1. BiLuF6 (space group No. 174): a learned potential, harmonic, on a structure that the potential relaxed and DFT didn't lowest optical phonon at Γ (negative if imaginary) by a learned potential 56 cm⁻¹, highest phonon at Γ without the LO shift by a learned potential 474 cm⁻¹, lowest phonon among the waves that double the cell (negative if imaginary) by a learned potential 34 cm⁻¹, most imaginary phonon (negative, or 0 if there is none) by a learned potential 0 cm⁻¹, top of the phonon spectrum by a learned potential 474 cm⁻¹, mean phonon frequency by a learned potential 252 cm⁻¹
2. CdCa2AsP (space group No. 36): DFT-r2SCAN computed band gap 1.53 eV
3. Sn2MgLa2 (space group No. 127): DFT-PBE net magnetic moment 0.00 μB/atom
4. Fe3Cu5S6Cl2 (space group No. 186): DFT-r2SCAN net magnetic moment 0.00 μB/atom
5. TaCsCl6 (space group No. 15): DFT-r2SCAN net magnetic moment 0.00 μB/atom
6. cubic TlI: DFT-r2SCAN density 7.19 g/cm³, energy above competing phases 20 meV/atom, cohesive energy 2.41 eV/atom; vs experimental value: density = 7.45 g/cm³ (cubic, calculated from crystal structure), cohesive energy = 98.9 kcal/mol (CsCl type)
7. HoLi3O3 (space group No. 167): DFT-r2SCAN formation energy -2.47 eV/atom
8. RuMg2Y4Si3 (space group No. 71), no spin: DFT-r2SCAN volume 21.9 Å³/atom
9. Na5Fe4O22P5 (space group No. 5): r2SCAN+U computed least direct gap 1.77 eV
10. CsK(ClO4)2 (space group P4): DFT-HSE06 formation energy -0.61 eV/atom
11. Os2SrSi2 (space group No. 139): DFT-r2SCAN formation energy -0.53 eV/atom
12. CsAu(SeO4)2 (space group C2/m): DFT-r2SCAN electronic permittivity by r2SCAN 3.25
13. AcTlO3 (space group No. 62): DFT-r2SCAN energy to give off O2 1.98 eV per molecule, mass that the first step gives off as O2 1.7 %
14. Ca4PtAu2Cd (space group P4/mmm): DFT-r2SCAN formation energy -0.72 eV/atom
15. Os2SrO7 (space group No. 139): DFT-r2SCAN formation energy -1.43 eV/atom
16. OsNa3O5 (space group No. 152): DFT-r2SCAN volume 13.0 Å³/atom
17. FeZr2H3 (space group No. 194): DFT-r2SCAN largest atomic moment 2.38 μB, magnetisation 0.22 T, size of the spin polarisation at Fermi level 15 %, lead of parallel spins over the best other order 35.3 meV per magnetic atom
18. P2Se3 (space group I213): DFT-r2SCAN formation energy 0.00 eV/atom
19. GaV2B2 (space group No. 59): DFT-r2SCAN formation energy -0.62 eV/atom
20. Rh3DyC (space group No. 221): DFT-r2SCAN density 11.28 g/cm³, energy above competing phases 17 meV/atom, states at Fermi level 0.10 per eV per atom
21. β-PbO: DFT-r2SCAN density 9.04 g/cm³, energy above competing phases 11 meV/atom, cohesive energy 4.07 eV/atom; vs experimental value: density = 9.642 g/cm³ (orthorhombic), cohesive energy = 3.4134 eV per atom (yellow, 0 K)
22. lanarkite (Pb2O5S): DFT-r2SCAN formation energy -1.53 eV/atom; vs experimental value: formation enthalpy = -1182 kJ/mol (lanarkite, 298 K)
23. NiLaSiH (space group No. 109): DFT-PBE net magnetic moment 0.00 μB/atom
24. HgFeCsAs (space group No. 129): DFT-PBE volume 28.9 Å³/atom